When ordered Ba₁.₅Sr₀.₅RhH₅ (Pmm2) is calculated with PET-OMat-S (machine-learned potential), the atomic volume is 15.9 Å3/atom.
When a neutral As vacancy (site 2 of 3) in In3Ga4As7 (R3) (28-atom cell, from the pure elements) is calculated with DFT-LDA (remark: doubtful: it includes the strain energy of another functional's geometry), the formation energy E_f is 3.50 eV.
When a neutral strontium vacancy (next to 4 Ga and 12 Zn) in Sr₃Zn₈Ga₃ (P1̄) (28-atom cell, from the pure elements) is calculated with SevenNet-0 (machine-learned potential), the formation energy E_f is 1.99 eV.
We ran r²SCAN on Pt₃Ga (I4/mcm) and found that its electronic density of states near the Fermi level (within about 0.2 eV) is 0.512 states/eV per atom.
We ran TM on Ag₂FeSnSeS₃ (Pmn2₁) (remark: not the ground state) and found that its net magnetic moment μ is 0.50 μB per atom.
When BaCoGe (P4/nmm) is calculated with r²SCAN, the atomic volume is 26.9 Å3/atom.
When Cu₂GeTe₃ (Cm) is calculated with GGA-PBEsol, the electronic density of states near the Fermi level (within about 0.4 eV) is 0.235 states/eV per atom, the GH is 23.52 GPa, the isotropic Young's modulus in the Voigt–Reuss–Hill (VRH) scheme is 62.22 GPa, the Poisson's ratio νH in the Hill approximation is 0.323, the polycrystalline P-wave velocity is 3.818 km s⁻¹ and the polycrystalline shear wave velocity is 1.954 km s⁻¹.
We ran HSE on a (101)-oriented ThFe₂Ge₂ surface (I4/mmm) (11.3 Å film) and found that its net magnetic moment μ is 1.03 μB per atom.
When a neutral sulfur vacancy (site 2 of 4) in a sheet of ScPS₄ (36-atom cell) is calculated with r²SCAN (remark: doubtful), the VBM depth below vacuum is 6.22 eV.
We ran EAM (force field) on Cu12AlAg3 (Immm) (remark: doubtful: it relaxed to a cell whose proportions differ from the given one's by over 8%) and found that its atomic volume is 13.5 Å3/atom.
We ran SG4 on a (101) film of Th2Ge (about 12 Å thick) and found that its electronic density of states near the Fermi level (within about 0.2 eV) is 1.011 states/eV per atom.
We ran GGA-PBEsol on the (11-20) surface of SrAu2Ga2Sn (P-3m1) (4.5 Å film) and found that its electron work function is 3.95 eV.